With transition-state theory on r2SCAN+rVV10, we obtain for the reaction O-H* + Hf(NEtMe)4 → O-Hf(NEtMe)3* + HNEtMe (Hf(NEtMe)4 = tetrakis(ethylmethylamido)hafnium) at a full inhibitor layer of butylphosphonic acid (bound by BuPO3H2 + OH* → PC4H10O3* + H2O; 3.4 per nm²) on amorphous SiO2 with 4.1 OH per nm² (1.45 nm² cell, gas at 10 Pa) (remark: not checked against measurements; from a constrained structure, not a true saddle; one patch of a glass that a learned potential made; the final products' energy is unknown; the slab has a lower form; with estimated vibrations) a log10 of the net rate per site in s⁻¹ at 150 °C, ignoring competing reactions of -60.3, a log10 of the net rate per site in s⁻¹ at 250 °C, ignoring competing reactions of -50.3 and a log10 of the net rate per site in s⁻¹ at 350 °C, ignoring competing reactions of -43.5.